{"compound": "Si: the Si(001) surface with 1 N, 3 P and 2 H added, and 3 Si removed, structure 3b3d63", "method": "PBEsol", "energy change from the start [eV]": -0.15}
{"compound": "TiN: the TiN(001) surface with 1 O, 1 Si, 2 Ti and 2 H added, and 1 N removed, structure 86999d", "method": "PBEsol", "energy change from the start [eV]": -0.28}
{"compound": "HfO2: monoclinic HfO2 with 1 Ag, 1 F and 1 H added, in charge state +2, structure a82b56", "method": "r²SCAN", "energy change from the start [eV]": -1.61}
{"compound": "SiO2: α-quartz with 2 N, 1 P and 1 H added, and 1 O and 1 Si removed, in charge state +1, structure 7c294f", "method": "PBEsol", "energy change from the start [eV]": -2.85}
{"compound": "GaN: GaN with 1 Mg and 1 Zn added, and 2 Ga and 1 N removed, structure ab81bb", "method": "PBEsol", "energy change from the start [eV]": -0.61}
{"compound": "ZrO2: monoclinic ZrO2 with 1 H added, in charge state +1, structure 75bf90", "method": "PBEsol", "energy change from the start [eV]": 0.15}
{"compound": "Ge: germanium with 2 O and 1 Si added, structure aacc6d", "method": "r²SCAN", "energy change from the start [eV]": -0.03}
{"compound": "SiC: 4H-SiC with 2 Al and 3 C added, and 2 Si removed, in charge state −1, structure 20c730", "method": "PBEsol", "energy change from the start [eV]": -7.22}
{"compound": "BN: monolayer hexagonal BN with 2 B removed, structure 29ea4f", "method": "PBEsol", "energy change from the start [eV]": 2.16}
{"compound": "In2O3: In2O3 with 1 N, 2 O and 1 H added, structure 1d8486", "method": "PBEsol", "energy change from the start [eV]": -0.13}
{"compound": "MoS2: monolayer MoS2 with 2 C and 1 O added, and 2 S removed, structure 2b6597", "method": "PBEsol", "energy change from the start [eV]": -1.72}
{"compound": "Cu: the Cu(111) surface with 1 Cl, 2 O and 1 H added, structure 8c61b6", "method": "PBEsol", "energy change from the start [eV]": -0.69}